Simulation summary

Calculations on Al8P5BiAs2 (Pm, No. 6) with vdW-DF2 (remark: doubtful: it includes the strain energy of another functional's geometry) yield an excess enthalpy over a mechanical mixture of Pm Al8P5As3 and Pm Al8P5Bi3 of 11.90 meV atom⁻¹.
With vdW-DF2, we obtain for Al8P5Bi2As (Pm, No. 6) (remark: doubtful: it includes the strain energy of another functional's geometry) an excess enthalpy over a mechanical mixture of Pm Al8P5As3 and Pm Al8P5Bi3 of 14.66 meV atom⁻¹.